| Formula | System | Method | Remark | Isotropic component of the ¹⁷⁷Hf hyperfine tensor [MHz] | ¹⁷⁷Hf anisotropic hyperfine parameter b (A∥ = a + 2b) [MHz] |
|---|---|---|---|---|---|
| monoclinic HfO₂ | tin substitutional on hafnium complexed with a silicon substitutional on hafnium (SnHf–SiHf), charge -1, spin 1/2, about C1 symmetry, nucleus: Hf with 7 O at 2.05 to 2.26 Å, 4.02 Å from the atom with the most spin | r2SCAN on HSE06 geometries | this charge is never the stable one; the isotropic part lacks core polarization | 10.1 | 1.18 |